First-principles data

Compound  Space group  Theory  Shear modulus [GPa]  Young's modulus [GPa]  experiment
calcium sulfate (CaSO₄)  Cmcm  DFT (PBE)  30  76  shear modulus 29.1 GPa (anhydrite, isotropic polycrystalline average), Young's modulus 87 GPa (anhydrite)
L21 YAg₂In  -  DFT (PBE)  23.7  64  -
LaYIr₃Pt  R-3m  DFT (r2SCAN)  77  203  -
SnSb₃  R-3m  DFT (r2SCAN)  18  46  -